Computed values

One Ne atom in FSG (SiOF) with 7 at.% F (modeled as Si<sub>36</sub>F<sub>8</sub>O<sub>68</sub>) (at the minimum-energy site of one simulation cell, centre 2.93 Å from the closest atom of the guest-free glass, closest contact Ne···O = 2.94 Å) was studied in r2SCAN on r2SCAN+rVV10 geometries (remark: not checked against measurements; the glass is a bond-switching model), where its E<sub>sol</sub> (vs. free gas, < 0 if bound) equals -0.06 eV.
Within r2SCAN meta-GGA, B<sub>i</sub> in TiSi [Pnma] (most stable position, B coordination: 2 Si + 4 Ti, B precursor: B<sub>2</sub>H<sub>6</sub>, by-product: H<sub>2</sub>) (remark: not checked against measurements) is found to have a solution energy E<sub>sol</sub> excluding zero-point energy of 1.54 eV and a heat of solution with zero-point correction of 1.22 eV.
Within RPBE on r2SCAN geometries, an P atom dissolved interstitially in amorphous WN (inserted into the largest voids, then relaxed, average over sites) (remark: not checked against measurements; a learned potential made the glass; the glass settled further at some sites) is found to have a solution energy referenced to bulk P of 0.84 eV.
Within RPBE on r2SCAN geometries, an Si atom dissolved interstitially in amorphous Ru<sub>37</sub>Ta<sub>37</sub>N<sub>26</sub> (inserted into the largest voids, then relaxed, average over sites) (remark: not checked against measurements; a learned potential made the glass) is found to have a solution energy referenced to bulk Si of 0.54 eV.
Ru on N's site in HfN [Fm-3m] was studied in PBEsol on r2SCAN geometries (remark: not checked against measurements), where its solution energy of Ru relative to bulk Ru and N<sub>2</sub> equals 7.69 eV.
One Cl2 molecule in amorphous Si<sub>42</sub>C<sub>10</sub>O<sub>64</sub> cell representing H-free SiOC with 9 at.% C (at the minimum-energy site of one simulation cell, centre 3.08 Å from the closest atom of the guest-free glass, closest contact Cl···O = 2.71 Å) was studied in r2SCAN on r2SCAN+rVV10 geometries (remark: not checked against measurements; the glass is a bond-switching model; for the intact gas, which may also react with the glass), where its E<sub>sol</sub> (vs. free gas, < 0 if bound) equals -0.24 eV.
Within PBE0-D3(BJ) on r2SCAN+rVV10 geometries, one triplet O2 molecule in organosilicate glass (SiCOH) with CH3/Si = 1/3 (Si<sub>30</sub>C<sub>10</sub>O<sub>55</sub>H<sub>30</sub> model) (at the minimum-energy site of one simulation cell, centre 2.56 Å from the closest atom of the guest-free glass, closest contact O···H = 2.65 Å) (remark: not checked against measurements; the glass is a bond-switching model; the search can miss sites where the gas takes an electron or reacts) is found to have an E<sub>sol</sub> (vs. free gas, < 0 if bound) of -0.19 eV.
an isolated Ca atom dissolved interstitially in a-C:H (H atomic fraction 36%) (q = 0, average of the lowest-energy sites of the cells) was studied in DD-PBE0 on r2SCAN geometries (remark: not checked against measurements; the glass is a bond-switching model; the glass settled further in some cells; charge or spin leaves the guest in some cells; an electronic state is unsure), where its solution energy (atomic Ca reference) equals -0.77 eV.
Within r2SCAN meta-GGA, an extra Al atom in organosilicate glass (SiCOH), CH<sub>2</sub> bridge fraction 25% (q = +3 e, Fermi level in mid-gap, arithmetic mean over the global-minimum sites of the cells) (remark: not checked against measurements; the glass is a bond-switching model) is found to have a solution energy referenced to bulk Al of 6.09 eV and a solution energy (atomic Al reference) of 2.50 eV.
an Ge atom dissolved interstitially in amorphous Ta<sub>4</sub>N<sub>5</sub> (inserted into the largest voids, then relaxed, average over sites) was studied in RPBE on r2SCAN geometries (remark: not checked against measurements; a learned potential made the glass; the glass settled further at some sites), where its solution energy referenced to bulk Ge equals 1.20 eV.
Mo<sub>Ta</sub> in Ta<sub>2</sub>N [P-31m] (rich limits from the elemental reference phases or the onset of spontaneous vacancy formation, neglecting secondary compound phases) was studied in RPBE on r2SCAN geometries (remark: not checked against measurements), where its dissolution energy of Mo from bulk Mo (Ta-rich) equals 0.95 eV and its dissolution energy of Mo from bulk Mo (N-rich) equals -0.22 eV.
Within r2SCAN meta-GGA, an Sc atom dissolved interstitially in amorphous SiO<sub>2</sub> (q = 0, average of the lowest-energy sites of the cells) (remark: not checked against measurements; a learned potential made the glass) is found to have a solution energy referenced to bulk Sc of 0.44 eV and a solution energy (atomic Sc reference) of -3.57 eV.
Within r2SCAN meta-GGA, Na<sub>Cu</sub> in CuAl<sub>2</sub> [I4/mcm] (remark: not checked against measurements) is found to have a dissolution energy of Na with elemental bulk Na and Cu as reference states of 3.17 eV.
Within r2SCAN on r2SCAN+rVV10 geometries, one H2O molecule in amorphous InGaZnO4 (at one cell's lowest site, centred 2.33 Å from the nearest atom of the undisturbed glass, closest contact H to O 1.48 Å) (remark: not checked against measurements; a learned potential made the glass; bonds of the glass change; for the intact gas, which may also react with the glass) is found to have an E<sub>sol</sub> (vs. free gas, < 0 if bound) of -0.94 eV.
Within rev-vdW-DF2 on r2SCAN+rVV10 geometries, one Xe atom in hydrogenated amorphous SiCN with 21 atomic percent hydrogen (simulated as Si<sub>46</sub>N<sub>32</sub>C<sub>26</sub>H<sub>28</sub>) (at the minimum-energy site of one simulation cell, centre 2.56 Å from the closest atom of the guest-free glass, closest contact Xe···H = 2.65 Å) (remark: not checked against measurements; the glass is a bond-switching model) is found to have an E<sub>sol</sub> (vs. free gas, < 0 if bound) of -0.34 eV.
One NH3 molecule in Si<sub>36</sub>O<sub>75</sub>H<sub>6</sub> model of amorphous SiO<sub>2</sub> with a 1:6 OH-to-Si ratio (at the minimum-energy site of one simulation cell, centre 2.25 Å from the closest atom of the guest-free glass, closest contact N···H = 1.60 Å) was studied in r2SCAN+rVV10 (remark: not checked against measurements; the glass is a bond-switching model), where its E<sub>sol</sub> (vs. free gas, < 0 if bound) equals -0.84 eV and its ZPE correction to the solution energy equals 0.10 eV.
an extra Zn atom in amorphous silicon oxycarbide with 9% C and no H (charge 0, mean over cells' lowest sites) was studied in PBEsol on r2SCAN geometries (remark: not checked against measurements; the glass is a bond-switching model), where its solution energy referenced to bulk Zn equals 1.17 eV and its solution energy (atomic Zn reference) equals -0.41 eV.
Within RPBE on rescaled r2SCAN geometries, F trapped at a vacancy in W [Im-3m] (fluorine uptake from gaseous F<sub>2</sub> at a site bordered by 5 W, counting the cost of creating the vacancy) (remark: not checked against measurements) is found to have a solution energy E<sub>sol</sub> excluding zero-point energy of 2.48 eV and an energy of solution corrected for zero-point vibrations using r2SCAN frequencies of 2.49 eV.
Within PBEsol on r2SCAN geometries, an extra Ge atom in hydrogenated amorphous silicon carbonitride (SiCN:H) with 39% H (charge +2, Fermi level at mid-gap, mean over cells' lowest sites) (remark: not checked against measurements; the glass is a bond-switching model) is found to have a solution energy referenced to bulk Ge of 3.43 eV and a solution energy (atomic Ge reference) of -0.72 eV.
an Ag atom dissolved interstitially in amorphous TaC (inserted into the largest voids, then relaxed, average over sites) was studied in r2SCAN meta-GGA (remark: not checked against measurements; a learned potential made the glass; the glass settled further at some sites), where its solution energy referenced to bulk Ag equals 1.04 eV.
a single In impurity in OSG (SiCOH) with a CH3/Si ratio of 1 (q = 0, average of the lowest-energy sites of the cells) was studied in HSE06 on r2SCAN geometries (remark: not checked against measurements; the glass is a bond-switching model), where its solution energy (atomic In reference) equals 0.06 eV.
Within PBE0-D3(BJ) on r2SCAN+rVV10 geometries, one triplet O2 molecule in non-crystalline Si<sub>4</sub>O<sub>5</sub>N<sub>2</sub> (at the minimum-energy site of one simulation cell, centre 2.97 Å from the closest atom of the guest-free glass, closest contact O···O = 2.94 Å) (remark: not checked against measurements; a learned potential made the glass; the search can miss sites where the gas takes an electron or reacts) is found to have an E<sub>sol</sub> (vs. free gas, < 0 if bound) of -0.23 eV.
Within RPBE on r2SCAN geometries, Al<sub>N</sub> in W<sub>2</sub>N [I4<sub>1</sub>/amd] (remark: not checked against measurements; the host's order may not be its lowest) is found to have a solution energy of Al relative to bulk Al and N<sub>2</sub> of 5.27 eV.
Within PBE0-D3(BJ) on r2SCAN+rVV10 geometries, one H2O molecule in amorphous Al3O3N (at one cell's lowest site, centred 1.6 Å from the nearest atom of the undisturbed glass, closest contact H to O 1.52 Å) (remark: not checked against measurements; a learned potential made the glass; bonds of the glass change; for the intact gas, which may also react with the glass) is found to have an E<sub>sol</sub> (vs. free gas, < 0 if bound) of 0.33 eV.
Within PBEsol on rescaled r2SCAN geometries, B trapped at a vacancy of Ni in Ni<sub>3</sub>Al [Pm-3m] (B coordinated by 5 Ni, vacancy formation energy included, B from B<sub>2</sub>H<sub>6</sub> releasing H<sub>2</sub>, removed Ni referenced to elemental Ni) (remark: not checked against measurements; run without spin, though r2SCAN would give the crystal moments) is found to have a solution energy E<sub>sol</sub> excluding zero-point energy of 0.40 eV and an energy of solution corrected for zero-point vibrations using r2SCAN frequencies of 0.08 eV.
Within r2SCAN meta-GGA, Zr<sub>Al</sub> in NiAl [Pm-3m] (rich limits from the elemental reference phases or the onset of spontaneous vacancy formation, neglecting secondary compound phases) (remark: not checked against measurements) is found to have a dissolution energy of Zr from bulk Zr (Ni-rich) of -0.12 eV and a dissolution energy of Zr from bulk Zr (Al-rich) of 0.94 eV.
Ag<sub>Ti</sub> in TiSi<sub>2</sub> [Fddd] (rich limits from the elemental reference phases or the onset of spontaneous vacancy formation, neglecting secondary compound phases) was studied in RPBE on r2SCAN geometries (remark: not checked against measurements), where its dissolution energy of Ag from bulk Ag (Ti-rich) equals 3.40 eV and its dissolution energy of Ag from bulk Ag (Si-rich) equals 1.86 eV.
Within RPBE on r2SCAN geometries, Co<sub>Zr</sub> in Zr [P6<sub>3</sub>/mmc] (remark: not checked against measurements) is found to have a solution energy of Co relative to bulk Co of 0.83 eV.
O trapped at a vacancy of Al in RhAl [Pm-3m] (O next to 4 Al and 1 Rh, one Rh atom moved from its own site to a site of Al, including the vacancy's formation, O taken from H2O with release of H2, removed Al referred to the pure element) was studied in RPBE on rescaled r2SCAN geometries (remark: not checked against measurements), where its solution energy E<sub>sol</sub> excluding zero-point energy equals 4.52 eV and its energy of solution corrected for zero-point vibrations using r2SCAN frequencies equals 4.29 eV.
Within rev-vdW-DF2 on r2SCAN+rVV10 geometries, one Ar atom in amorphous Al2O3 (at one cell's lowest site, centred 2.51 Å from the nearest atom of the undisturbed glass, closest contact Ar to O 2.69 Å) (remark: not checked against measurements; a learned potential made the glass) is found to have an E<sub>sol</sub> (vs. free gas, < 0 if bound) of 0.84 eV.
One NH3 molecule in sp²-bonded amorphous BN (at the minimum-energy site of one simulation cell, centre 2.02 Å from the closest atom of the guest-free glass, closest contact N···B = 1.62 Å) was studied in r2SCAN+rVV10 (remark: not checked against measurements; the glass is a bond-switching model; for the intact gas, which may also react with the glass), where its E<sub>sol</sub> (vs. free gas, < 0 if bound) equals -1.56 eV and its ZPE correction to the solution energy equals 0.18 eV.
Within r2SCAN meta-GGA, Cu<sub>N</sub> in ZrN [Fm-3m] (rich limits from the elemental reference phases or the onset of spontaneous vacancy formation, neglecting secondary compound phases) (remark: not checked against measurements) is found to have a dissolution energy of Cu from bulk Cu (Zr-rich) of 2.35 eV and a dissolution energy of Cu from bulk Cu (N-rich) of 4.57 eV.